Simulation summary

Li$_2$PtF$_6$ (P4$_2$/mnm), neutral H in an interstitial position, 36-atom supercell by r2SCAN => largest shift of a host atom 0.537 Å